First-principles data

Q: What does r2SCAN+rVV10 give for AlSi₁₂C₁₂NH in P3m1, No. 156?
A: The total magnetic moment per atom is 0.0 μ_B/atom.